DFT results

- Zn6Hg2S6TeSe [Imm2], +1.6% biaxial strain in the (001) plane: AM05 hole effective mass m_h* harmonically averaged over directions 0.259 m_e
- scheelite-type YVO4 [I41/a], -4.5% [001] uniaxial strain: DFT-HSE06 (remark: doubtful) hole effective mass m_h* harmonically averaged over directions 2.022 m_e